Formula; Case; Theory; Shortest Cu-N distance (centre to ligand) [Å]; Longest Cu-N distance (centre to ligand) [Å]; Cu-P distance (centre to ligand) [Å]; Intrinsic atomic orbital charge on the central Cu [e]; Bader charge on the central Cu [e]
gaseous Cu(nacnac)(PMe3); nacnac: N,N'-dimethyl-2,4-pentanediiminato; PBE0-D3(BJ); 1.933; 1.937; 2.135; 0.63; 0.48